Calculated properties

- ZrSnS₂Te₂ in Cc, no. 9: SevenNet-l3i5 (machine-learned potential) (remark: doubtful: it relaxed to a cell whose proportions differ from the given one's by over 8%) bulk modulus 11 GPa
- L10 NiFe in P4/mmm, no. 123: MEAM (force field) bulk modulus 180 GPa
- VTe₂ (vanadium(IV) telluride) in P3̄m1, no. 164: rVV10 bulk modulus 36 GPa
- Sb₃TeS in P2/m, no. 10, 1 + 1 superlattice: PET-OMat-S (machine-learned potential) bulk modulus 40 GPa
- Hf₄GaSn in Pbcm, no. 57, 2 + 2 superlattice: PET-MAD-S 1.6 (machine-learned potential) bulk modulus 106 GPa
- MnRhCoAl in F4̄3m, no. 216: DFT-r2SCAN bulk modulus 172 GPa
- LaScAl₄ in Pmma, no. 51, 2 + 2 superlattice: SevenNet-0 (machine-learned potential) bulk modulus 77 GPa
- FeReAu2Ga4 in P2/m, 2 + 2 superlattice: PET-OMat-S (machine-learned potential) bulk modulus 125 GPa